Computed values

1. Mn$_{2}$Pd$_{3}$Ni$_{3}$ (P-4m2): MACE-MPA-0 (machine-learned potential) energy of formation -0.14 eV per atom
2. SrHF (F-43m): LAK energy of formation -2.50 eV per atom
3. La$_{2}$FeAlO$_{6}$ (P4/mmm): DFT (r2SCAN) (remark: doubtful: it includes the strain energy of another functional's geometry) energy of formation -3.11 eV per atom
4. PbZrTe$_{3}$ (P4mm): MACE-MPA-0 (machine-learned potential) (remark: doubtful: it relaxed to a cell whose proportions differ from the given one's by over 8%) energy of formation -0.46 eV per atom